Calculated properties

r²SCAN+rVV10 predicts that Na3SrEu2BiSb2 in #38 has an energy offset ΔE to the next same-spin valence band of 0.02 eV.